Simulation summary

Formula & Symmetry & Functional & Result \\
\hline
Ca2ScAg2 & P4/mbm & r²SCAN & Drude plasma frequency 2.56 eV; √⟨v_F²⟩ 3.31 ×10⁵ m/s; resistivity–mean free path product (ρλ) 27.4 ×10⁻¹⁶ Ω m²; lowest free-carrier plasma energy 2.14 eV; max. plasma freq. 3.24 eV; ρλ product along the best axis 18.7 ×10⁻¹⁶ Ω m² \\
Cs2CdF5 & P4/mmm & r²SCAN & Drude plasma frequency 0.69 eV; √⟨v_F²⟩ 1.04 ×10⁵ m/s; resistivity–mean free path product (ρλ) 125 ×10⁻¹⁶ Ω m²; lowest free-carrier plasma energy 0.45 eV; max. plasma freq. 1.00 eV; ρλ product along the best axis 76.5 ×10⁻¹⁶ Ω m² \\
LaIrSb & I41md & r2SCAN+rVV10 & Drude plasma frequency 2.75 eV; √⟨v_F²⟩ 3.99 ×10⁵ m/s; resistivity–mean free path product (ρλ) 27.5 ×10⁻¹⁶ Ω m²; lowest free-carrier plasma energy 2.10 eV; max. plasma freq. 3.02 eV; ρλ product along the best axis 23.5 ×10⁻¹⁶ Ω m² \\
NiRh4Ga3 & R-3m & r²SCAN & Drude plasma frequency 3.91 eV; √⟨v_F²⟩ 4.05 ×10⁵ m/s; resistivity–mean free path product (ρλ) 17.2 ×10⁻¹⁶ Ω m²; lowest free-carrier plasma energy 3.45 eV; max. plasma freq. 4.13 eV; ρλ product along the best axis 14.8 ×10⁻¹⁶ Ω m² \\
V5MoAl2 & P-4m2 & r²SCAN & Drude plasma frequency 2.83 eV; √⟨v_F²⟩ 2.24 ×10⁵ m/s; resistivity–mean free path product (ρλ) 14.5 ×10⁻¹⁶ Ω m²; lowest free-carrier plasma energy 2.60 eV; max. plasma freq. 2.95 eV; ρλ product along the best axis 13.8 ×10⁻¹⁶ Ω m² \\
Y8Sb3PTe4 & R-3m & r2SCAN+rVV10 & Drude plasma frequency 3.54 eV; √⟨v_F²⟩ 5.66 ×10⁵ m/s; resistivity–mean free path product (ρλ) 23.6 ×10⁻¹⁶ Ω m²; lowest free-carrier plasma energy 3.21 eV; max. plasma freq. 3.70 eV; ρλ product along the best axis 21.7 ×10⁻¹⁶ Ω m² \\
Y3Cu2Zn & P-3m1 & r²SCAN & Drude plasma frequency 3.97 eV; √⟨v_F²⟩ 4.71 ×10⁵ m/s; resistivity–mean free path product (ρλ) 15.5 ×10⁻¹⁶ Ω m²; lowest free-carrier plasma energy 3.85 eV; max. plasma freq. 4.03 eV; ρλ product along the best axis 15.1 ×10⁻¹⁶ Ω m² \\
CuMgSnS4 & Imma & r²SCAN & Drude plasma frequency 2.13 eV; √⟨v_F²⟩ 2.41 ×10⁵ m/s; resistivity–mean free path product (ρλ) 27.2 ×10⁻¹⁶ Ω m²; lowest free-carrier plasma energy 2.02 eV; max. plasma freq. 2.21 eV; ρλ product along the best axis 25.7 ×10⁻¹⁶ Ω m² \\
Ta5W4 & I4/mmm & r²SCAN & Drude plasma frequency 5.85 eV; √⟨v_F²⟩ 5.25 ×10⁵ m/s; resistivity–mean free path product (ρλ) 8.40 ×10⁻¹⁶ Ω m²; lowest free-carrier plasma energy 5.22 eV; max. plasma freq. 6.94 eV; ρλ product along the best axis 6.03 ×10⁻¹⁶ Ω m² \\
ErAl & Pbcm & r²SCAN & Drude plasma frequency 2.40 eV; √⟨v_F²⟩ 2.91 ×10⁵ m/s; resistivity–mean free path product (ρλ) 27.3 ×10⁻¹⁶ Ω m²; lowest free-carrier plasma energy 1.78 eV; max. plasma freq. 3.06 eV; ρλ product along the best axis 17.9 ×10⁻¹⁶ Ω m² \\
Ni2IrZn4 & I4/mmm & r²SCAN & Drude plasma frequency 5.01 eV; √⟨v_F²⟩ 6.38 ×10⁵ m/s; resistivity–mean free path product (ρλ) 13.1 ×10⁻¹⁶ Ω m²; lowest free-carrier plasma energy 4.08 eV; max. plasma freq. 6.49 eV; ρλ product along the best axis 8.10 ×10⁻¹⁶ Ω m² \\
TaMoNi6 & Pmm2 & r²SCAN & Drude plasma frequency 3.22 eV; √⟨v_F²⟩ 2.66 ×10⁵ m/s; resistivity–mean free path product (ρλ) 14.2 ×10⁻¹⁶ Ω m²; lowest free-carrier plasma energy 2.20 eV; max. plasma freq. 4.38 eV; ρλ product along the best axis 7.77 ×10⁻¹⁶ Ω m² \\
UIrGa & P-62m & r²SCAN & Drude plasma frequency 0.92 eV; √⟨v_F²⟩ 1.16 ×10⁵ m/s; resistivity–mean free path product (ρλ) 77.2 ×10⁻¹⁶ Ω m²; lowest free-carrier plasma energy 0.88 eV; max. plasma freq. 1.00 eV; ρλ product along the best axis 59.4 ×10⁻¹⁶ Ω m² \\
Cu9Zn2Ga & P4/mmm & r²SCAN & Drude plasma frequency 8.32 eV; √⟨v_F²⟩ 10.6 ×10⁵ m/s; resistivity–mean free path product (ρλ) 7.69 ×10⁻¹⁶ Ω m²; lowest free-carrier plasma energy 8.18 eV; max. plasma freq. 8.39 eV; ρλ product along the best axis 7.44 ×10⁻¹⁶ Ω m² \\
ScRhIr6 & Fm-3m & r²SCAN & Drude plasma frequency 6.91 eV; √⟨v_F²⟩ 6.31 ×10⁵ m/s; resistivity–mean free path product (ρλ) 7.17 ×10⁻¹⁶ Ω m² \\
PrAuGe & P63mc & r²SCAN & Drude plasma frequency 2.21 eV; √⟨v_F²⟩ 3.92 ×10⁵ m/s; resistivity–mean free path product (ρλ) 49.2 ×10⁻¹⁶ Ω m²; lowest free-carrier plasma energy 1.54 eV; max. plasma freq. 2.48 eV; ρλ product along the best axis 40.5 ×10⁻¹⁶ Ω m² \\